DFT results

Crystal, Space group, System, Theory, Remark, Result
RuCpEt(CO)2 adsorbed on bare Ru(0001), -, "coverage 0.99 per nm², intact", rev-vdW-DF2, "the same calculation in r2SCAN+rVV10 missed its lab check; at best metastable, as a reacted form is lower in r2SCAN+rVV10", adsorption energy (negative if bound) -2.80 eV
gas-phase reaction Si(CH3)2(N(CH3)2)2 + Si(OCH3)(OSiH3)3 → Si(CH3)2(OCH3)(N(CH3)2) + Si(OSiH3)3(N(CH3)2), -, second reactant: a molecular model of a methoxy group; surface modeled: silica, ωB97X-D3(BJ), -, reaction entropy at 298 K and 1 bar 6.3 J/(mol K); zero-point contribution to the reaction enthalpy 0.2 kJ/mol
Ru substituting for Al at the Σ3 (112)[1-10] symmetric tilt grain boundary in RuAl with the CsCl structure, -, boundary-plane supercell of 0.87 nm² containing one antisite atom, r2SCAN, not checked against measurements; the host has moments that may be an artifact, segregation energy from a substitutional site in bulk RuAl (negative if bound) (most stable site) -0.98 eV
O–H⁺ bonded proton at the (100)-plane 180° domain wall in Pca2₁ orthorhombic ZrO2, -, "defect of charge +1 at the 3-coordinated O site (0.25, 0.75, 0.25) in paraelectric parent coordinates, one per 51 Å² of wall, tetragonal pattern unreversed, polar layers unshifted, oxygen staying within its cation tetrahedron as the wall advances", LDA on r2SCAN+rVV10 geometries, "not checked against measurements; the fixed cell favours places midway through a step; depends on the cell's width; a lower path may be missing; uncorrected for its images' field, which can attract the wall", barrier for the wall to step through the defect (easier direction) 0.507 eV; barrier for the wall to step through the defect (harder direction) 0.529 eV; highest overall climb for the wall to pass the defect (easier direction) 0.585 eV; highest overall climb for the wall to pass the defect (harder direction) 0.592 eV
MoCl5 adsorbed on Mo(110) with an O precoverage of 6.2 nm⁻², -, in-plane cell area 1.12 nm², optB88-vdW//rev-vdW-DF2, "the same calculation in rev-vdW-DF2 missed its lab check on clean surfaces; the layer rearranges into a higher form than its reference, and a lower one may exist; it may split as it lands; an adsorbed state may be short-lived", change in adsorption energy from the clean surface (positive if weaker) 1.02 eV
gas-phase dissociative electron attachment e⁻ + CH2=CF → CF + CH2⁻, -, parent molecule: 1-fluorovinyl radical, ωB97M-V//ωB97X-D3(BJ), not checked against measurements, thermochemical threshold energy at 0 K 4.67 eV
rock-salt TaC, -, -, r2SCAN, not checked against measurements; the phonons aren't converged, product ρλ of resistivity and mean free path (constant mean free path) 6.99 ×10⁻¹⁶ Ω m²
free-standing 2H-MoS2 monolayer containing Ta_Mo beside V_S, -, -, r2SCAN+rVV10, -, most stable charge with Fermi level in mid gap -1 e
Ta-site Ag in amorphous Ta40W35Si25, -, arithmetic mean over sites, RPBE on r2SCAN geometries, not checked against measurements; a learned potential made the glass; only 1 site gave a value; sites were chosen for an easy hop of the host's atom, binding energy to a neighbouring Ta vacancy (positive if they attract) 0.29 eV; barrier to hop into a neighbouring Ta vacancy 0.30 eV; activation energy of the vacancy hop relative to Ta's own (barrier difference less binding) -0.41 eV
a-In–Ga–Zn–O with cation ratio In:Ga:Zn = 2:1:1, -, "Ga atom (bonded to 5 O at 1.83 to 2.25 Å), defect-free quenched configuration #6", r2SCAN with semicore states, such values missed their lab check; a learned potential made the glass, quadrupole coupling C_Q of ⁷¹Ga 23.0 MHz
α-quartz SiO2, P3_221, "Cu(i), charge +2, spin 1/2, about C1 symmetry, nucleus: Si with 4 O at 1.57 to 1.69 Å, 2.76 Å from the atom with the most spin, the lower in isotropic coupling's size of 2 such", r2SCAN on HSE06 geometries, the isotropic part lacks core polarization, isotropic ²⁹Si hyperfine coupling a 4.89 MHz; axial ²⁹Si hyperfine coupling b (A∥ = a + 2b) -0.46 MHz
RhAl, Pm-3m, off-center C_Rh, PBEsol, not checked against measurements, "formation energy relative to that of C's most stable site (extreme Rh-rich limit, where a native defect costs no energy) 1.42 eV; formation energy relative to that of C's most stable site (extreme Al-rich limit, where a native defect costs no energy) 0.00 eV; formation energy relative to that of C's most stable site (chemical potentials midway between their two extremes) 0.00 eV"
N on O's site in amorphous InGaZnO4, -, "at an O site originally bonded to Ga at 1.84 Å, Zn at 1.96 Å, In at 2.19 Å, Fermi level at the conduction band minimum, against ½N2 and ½O2", HSE06 (relaxed in HSE06), "a learned potential made the glass; not checked against measurements, and a related check on crystals missed; one site in one model", formation energy (charge 0) 4.45 eV
monoclinic HfO2, P2_1/c, "As(O), lowest-energy configuration for each charge state", HSE06, not checked against measurements, "lowest principal value of the elastic dipole (positive if it expands the crystal) (charge -1, Fermi level at the valence band top) -1.8 eV; middle principal value of the elastic dipole (positive if it expands the crystal) (charge -1, Fermi level at the valence band top) 13.8 eV; highest principal value of the elastic dipole (positive if it expands the crystal) (charge -1, Fermi level at the valence band top) 29.9 eV"
rock-salt MgO, -, "N(O), charge state -1", r2SCAN, such values missed their lab check, initial-state O 1s binding-energy shift from the perfect crystal (mean over 10 atoms 3.0 Å from the defect's centre) -0.52 eV
a-In–Ga–Zn–O with cation ratio In:Ga:Zn = 4:1:1, -, "O atom (bonded to 2 In and 1 Ga at 1.81 to 2.28 Å), defect-free quenched configuration #2", r2SCAN with semicore states, such values missed their lab check; a learned potential made the glass, quadrupole coupling C_Q of ¹⁷O 4.65 MHz
HfNiSi, Pnma, "r2SCAN structure, axes b < a < c", HSE06, "its Fermi surface is small, so slight doping could change this greatly", mean Fermi velocity 4.17 ×10⁵ m/s
SiH2I2 on clean Ge(100)-p(2×2) with buckled dimers, -, "coverage 0.78 per nm², reacted: split into SiH2I (on Ge) and I (on Ge), 1 I-Si bond opened", r2SCAN+rVV10, this method missed its lab check, reactive adsorption energy from the gas (negative if exothermic) -2.36 eV
cleavage of the InCl–I bond in gas-phase InClI, -, -, r2SCAN-D4//ωB97X-D3(BJ), not checked against measurements, bond dissociation energy at 0 K 1.04 eV
gas-phase reaction Ru(EtCp)Et(CO)2 + SiH4 → Ru(EtCp)H(CO)2 + SiH3Et, -, -, transition-state theory on CCSD(T)//PBE0-D3(BJ), not checked against measurements; oxidative addition wasn't searched, log10 of the rate per molecule in s⁻¹ under 100 Pa of the co-reactant (200 °C) -32.4; log10 of the rate per molecule in s⁻¹ under 100 Pa of the co-reactant (300 °C) -26.3; log10 of the rate per molecule in s⁻¹ under 100 Pa of the co-reactant (400 °C) -22.0
(111)-oriented TiN with one NH on every N site of the next growth layer, -, -, PBEsol ΔSCF on r2SCAN+rVV10 geometries, "its lab check passed, but had no case like this; an idealized termination", "core-level N 1s binding energy (interior line, in the bulk, from the Fermi level, calibrated to one measured line) 397.43 eV"
beta-Si3N4, -, "Au(Si), charge -2, spin 1/2, about C1 symmetry, nucleus: N with 2 Si at 1.65 Å and 1 Au at 2.04 Å, 2.04 Å from the atom with the most spin", PBEsol on HSE06 geometries, -, isotropic ¹⁴N hyperfine coupling a 13.1 MHz; axial ¹⁴N hyperfine coupling b (A∥ = a + 2b) 4.17 MHz; quadrupole coupling eQVzz/h of ¹⁴N -2.04 MHz; net spin on the atom (in its Voronoi cell) 0.090 electrons
elementary step CH3CH(CH3)CH3* → CH3CH(CH2)CH3* + H* at the Al/Ir-terminated (110) surface of IrAl, -, -, r2SCAN+rVV10//rev-vdW-DF2, not checked against measurements, reaction energy (each species adsorbed separately) -0.01 eV
alpha-Al2O3, -, "H(i)-Ga(Al) associate, charge -1, C3 symmetry, local vibrational mode: the highest of 2, mainly a stretch of Ga-H", PBEsol at r2SCAN's lattice, "rough, as the stretch pulls hard on its neighbours", harmonic wavenumber 2138 cm-1
gas-phase reaction CH3 → CH2 + H, -, -, a collision-limit estimate on CCSD(T)//PBE0-D3(BJ) with Lindemann falloff, not checked against measurements, "log10 of an upper bound on the rate constant in s⁻¹ (300 °C, in 100 Pa of N2) -30.3"
near-interface Si dangling bond with two O and one Si back-bonds at SiO2 on Si(001) (model 2), -, "0.9 Å into the amorphous SiO2 from interface 1, total charge 0, reaction: Si-H + H2O → Si-OH + H2", HISS + transition-state theory with a kT/h prefactor, one path at one site in one model; not checked against measurements, log10 of the zero-point-corrected forward rate per second (at 125 °C) -6.5; log10 of the zero-point-corrected forward rate per second (at 400 °C) 1.6
Sc-O bond breaking by HF2⁻(aq) in Sc2O3 modeled as a Sc(OH)2(H2O)-OSc(OH)2(H2O) cluster, -, "3 additional explicit waters, etchant concentration 1 mol/L, via initial coordination of the entering group to the metal", r2SCAN-D4/SMD//B3LYP-D4, "this method missed its lab check; includes the metal's uptake of water; the metal may hold too few waters; forms with a further bridge, which can be much lower, were left out", "Gibbs energy of the third intermediate relative to the separated reactants (with the bond whole and a new group other than water on the metal, 25 °C) -111.0 kJ/mol; Gibbs energy of the fourth transition state relative to the separated reactants (Sc-O breaks, 25 °C) -91.9 kJ/mol; Gibbs energy of the product complex relative to the separated reactants (25 °C) -97.1 kJ/mol"
Ni2Si, Pnma, "F(i) diffusion, at the highest-energy saddle point for 3D diffusion, F coordinated by 2 Si and 4 Ni", r2SCAN, -, Bader charge of F -0.95 e; Bader volume of F 8.1 Å³
Ni3AuSi6, R-3m, r2SCAN structure, LAK + Boltzmann transport with a constant mean free path, the same calculation in r2SCAN missed its lab check; so anisotropic that a polycrystal's value can lie far from the mean, ordinary weak-field Hall coefficient at 295 K (negative if electron-like) (field along a) 2.67 ×10⁻¹⁰ m³/C; ordinary weak-field Hall coefficient at 295 K (negative if electron-like) (field along c) 2.30 ×10⁻¹⁰ m³/C; ordinary weak-field Hall coefficient at 295 K (negative if electron-like) (averaged over directions) 2.55 ×10⁻¹⁰ m³/C
P63mc 4H-SiC with 6.25% N occupancy of the Si sublattice (3.0×10²¹ cm⁻³), -, "periodic array of neutral dopants, site beside 4 C (quasi-cubic), at the undoped r2SCAN lattice, site symmetry m", r2SCAN, "not checked against measurements; another form is close in energy, and other methods may prefer it", mean linear lattice strain if the cell were freed -0.520 %; lattice strain along c if the cell were freed -1.001 %; lattice strain perpendicular to c if the cell were freed -0.279 %; linear lattice strain per dopant density -1.72 Å³; calculated change in the band gap from the dopants' lattice strain alone 0.036 eV
monoclinic HfO2(001) on amorphous SiO2, -, O atom (bonded to 2 Si at 1.69 to 1.70 Å and 1 Hf at 2.32 Å; 6.4 Å from the defect's centre; 0.6 Å into the amorphous SiO2 from the interface) at interstitial H (charge +1; 0.4 Å into the amorphous SiO2 from the interface) in a stack, r2SCAN ΔSCF on HSE06 geometries, atoms' shifts narrowly missed their lab check; one small model of the interface, core-level O 1s binding-energy shift (relative to the same atom without the defect) 0.20 eV
3C-SiC, -, "Ti(C), 1×10²⁰ cm⁻³ defects in the +2 charge state, Ti displaced on relaxation into an interstitial–vacancy-like pair, without phonon–carrier scattering", PBEsol (partly with r2SCAN force constants) + T-matrix and Boltzmann transport, "the same calculation in r2SCAN missed its lab check on dopants that give free carriers; the defect's scattering is probably a little low; from a small supercell, whose images affect the defect strongly", mean phonon-defect scattering rate (2 THz) 0.71 ns⁻¹; mean phonon-defect scattering rate (3 THz) 5.0 ns⁻¹; mean phonon-defect scattering rate (4 THz) 30 ns⁻¹; mean phonon-defect scattering rate (6 THz) 270 ns⁻¹; mean phonon-defect scattering rate (8 THz) 220 ns⁻¹; mean phonon-defect scattering rate (12 THz) 230 ns⁻¹